DFT results

Calculations on Hf₀.₅Zr₀.₅O₂ in the tetragonal P42/nmc phase with 6.25% lanthanum and 3.12% tungsten substitution on the cation sublattice (unstressed, disorder represented by a single Zr₁₅Hf₁₄La₂WO₆₄ quasirandom cell) with r²SCAN+rVV10 (remark: not checked against measurements) yield a shortest cell edge in the pseudocubic setting of 5.106 angstrom, a middle pseudocubic lattice parameter of 5.129 angstrom and a length of the longest pseudocubic cell edge of 5.203 angstrom.

Calculations on t-phase (P42/nmc) HfO₂ with Sr dopants on 3.12% of cation sites and both compensating (1.56%) and uncompensated (1.56%) vacancies on the O sublattice (unstressed, disorder represented by a single Hf₃₁SrO₆₂ quasirandom cell) with r²SCAN+rVV10 (remark: not checked against measurements; the tetragonal cell is distorted, and is tetragonal only on average) yield a shortest cell edge in the pseudocubic setting of 5.079 angstrom, a middle pseudocubic lattice parameter of 5.080 angstrom and a length of the longest pseudocubic cell edge of 5.145 angstrom.

With r2SCAN, we obtain for Ho-substituted m-phase HfO₂ (P21/c) with a Ho cation fraction of 6.25% and a compensating O-vacancy fraction of 1.56% (unstressed, disorder represented by a single Hf₃₀Ho₂O₆₃ quasirandom cell) (remark: not checked against measurements) a shortest cell edge in the pseudocubic setting of 5.149 angstrom, a middle pseudocubic lattice parameter of 5.190 angstrom and a length of the longest pseudocubic cell edge of 5.318 angstrom.

Calculations on gallium-doped Hf₀.₅Zr₀.₅O₂, antipolar orthorhombic phase (Pbca), 12.5% of cation sites doped, 3.12% of oxygen sites vacant as compensation (lattice-matched to the polar phase's (001) plane under +2% biaxial strain, own minimum-energy orientation, cation disorder from a single Hf₁₄Zr₁₄Ga₄O₆₂ SQS) with LDA (remark: not checked against measurements) yield a shortest cell edge in the pseudocubic setting of 4.856 angstrom, a middle pseudocubic lattice parameter of 5.074 angstrom and a length of the longest pseudocubic cell edge of 5.296 angstrom.

With r²SCAN+rVV10, we obtain for aluminum and tantalum co-doped o-Hf₀.₅Zr₀.₅O₂ (Pbcn), dopant contents 6.25% Al and 6.25% Ta of cation sites (lattice-matched to the polar phase's (001) plane under -2% biaxial strain, own minimum-energy orientation, cation disorder from a single Hf₁₄Zr₁₄Al₂Ta₂O₆₄ SQS) (remark: not checked against measurements) a shortest cell edge in the pseudocubic setting of 4.898 angstrom, a middle pseudocubic lattice parameter of 5.147 angstrom and a length of the longest pseudocubic cell edge of 5.644 angstrom.

With r2SCAN, we obtain for the nonpolar orthorhombic Pbcn polymorph of Hf₀.₅Zr₀.₅O₂ in which Sc occupies 6.25% of the metal positions and H occupies 3.12% of the anion positions (unstressed, disorder represented by a single Hf₁₅Zr₁₅Sc₂O₆₂H₂ quasirandom cell) (remark: not checked against measurements) a shortest cell edge in the pseudocubic setting of 4.949 angstrom, a middle pseudocubic lattice parameter of 5.224 angstrom and a length of the longest pseudocubic cell edge of 5.717 angstrom.

With LDA, we obtain for Er-doped polar orthorhombic Hf₀.₅Zr₀.₅O₂ (Pca2₁) with Er on 6.25% of cation sites and charge-compensating vacancies on 1.56% of O sites (lattice-matched to the polar phase's (001) plane under 0% biaxial strain, own minimum-energy orientation, cation disorder from a single Hf₁₅Zr₁₅Er₂O₆₃ SQS) (remark: not checked against measurements) a shortest cell edge in the pseudocubic setting of 5.011 angstrom, a middle pseudocubic lattice parameter of 5.041 angstrom and a length of the longest pseudocubic cell edge of 5.206 angstrom.

Calculations on barium-doped Hf₀.₅Zr₀.₅O₂, antipolar orthorhombic phase (Pbca), 3.12% of cation sites doped, 1.56% of oxygen sites vacant as compensation (lattice-matched to the polar phase's (001) plane under -2% biaxial strain, own minimum-energy orientation, cation disorder from a single Zr₁₆Hf₁₅BaO₆₃ SQS) with PBEsol (remark: not checked against measurements) yield a shortest cell edge in the pseudocubic setting of 4.936 angstrom, a middle pseudocubic lattice parameter of 5.157 angstrom and a length of the longest pseudocubic cell edge of 5.265 angstrom.

With PBEsol, we obtain for antipolar orthorhombic (Pbca) HfO2 with La on 3.12% of the cation sites and P on 3.12% of the cation sites (stress-free, one quasi-random Hf30LaPO64 cell) (remark: not checked against measurements) a shortest cell edge in the pseudocubic setting of 5.010 angstrom, a middle pseudocubic lattice parameter of 5.085 angstrom and a length of the longest pseudocubic cell edge of 5.246 angstrom.

Calculations on Y,V co-doped antipolar orthorhombic Pbca HfO₂ with 9.38% Y and 9.38% V on the cation sites (unstressed, disorder represented by a single Hf₂₆Y₃V₃O₆₄ quasirandom cell) with r²SCAN+rVV10 (remark: not checked against measurements) yield a shortest cell edge in the pseudocubic setting of 4.984 angstrom, a middle pseudocubic lattice parameter of 5.050 angstrom and a length of the longest pseudocubic cell edge of 5.212 angstrom.

With PBEsol, we obtain for non-polar orthorhombic (Pbcn) Hf0.5Zr0.5O2 with S on 6.25% of the anion sites (unstressed, disorder represented by a single Hf₁₆Zr₁₆O₆₀S₄ quasirandom cell) (remark: not checked against measurements) a shortest cell edge in the pseudocubic setting of 5.049 angstrom, a middle pseudocubic lattice parameter of 5.225 angstrom and a length of the longest pseudocubic cell edge of 5.676 angstrom.

Calculations on P42/nmc tetragonal Hf₀.₅Zr₀.₅O₂, K on 6.25% of cation sites, compensating O vacancies on 4.69% of O sites (unstressed, disorder represented by a single Hf₁₅Zr₁₅K₂O₆₁ quasirandom cell) with r²SCAN+rVV10 (remark: not checked against measurements; the tetragonal cell is distorted, and is tetragonal only on average) yield a shortest cell edge in the pseudocubic setting of 5.112 angstrom, a middle pseudocubic lattice parameter of 5.117 angstrom and a length of the longest pseudocubic cell edge of 5.157 angstrom.

Calculations on tetragonal (P42/nmc) HfO2 with Ba on 6.25% of the cation sites and compensating vacancies on 3.12% of the O sites (clamped to the polar phase's (111) plane at +2% biaxial strain, in its own lowest orientation, one quasi-random Hf30Ba2O62 cell) with r²SCAN+rVV10 (remark: not checked against measurements; the tetragonal cell is distorted, and is tetragonal only on average) yield a shortest cell edge in the pseudocubic setting of 5.127 angstrom, a middle pseudocubic lattice parameter of 5.133 angstrom and a length of the longest pseudocubic cell edge of 5.267 angstrom.

Calculations on Pbca-Hf₀.₅Zr₀.₅O₂ (antipolar orthorhombic polymorph) (lattice-matched to the polar phase's (101) plane under +1% biaxial strain, own minimum-energy orientation, cation disorder from a single Hf₁₆Zr₁₆O₆₄ SQS) with r2SCAN (remark: not checked against measurements) yield a shortest cell edge in the pseudocubic setting of 5.050 angstrom, a middle pseudocubic lattice parameter of 5.101 angstrom and a length of the longest pseudocubic cell edge of 5.273 angstrom.

Calculations on antipolar orthorhombic (Pbca) Hf0.5Zr0.5O2 with Cr on 18.8% of the cation sites and compensating vacancies on 4.69% of the O sites (stress-free, one quasi-random Hf13Zr13Cr6O61 cell) with r²SCAN+rVV10 (remark: not checked against measurements) yield a shortest cell edge in the pseudocubic setting of 4.985 angstrom, a middle pseudocubic lattice parameter of 5.044 angstrom and a length of the longest pseudocubic cell edge of 5.174 angstrom.

Calculations on polar Pca2₁ orthorhombic ZrO₂ (polar-phase (011) in-plane lattice, ε_∥ = -1%, this phase in its lowest-energy epitaxial orientation) with LDA (remark: not checked against measurements) yield a shortest cell edge in the pseudocubic setting of 5.019 angstrom, a middle pseudocubic lattice parameter of 5.026 angstrom and a length of the longest pseudocubic cell edge of 5.161 angstrom.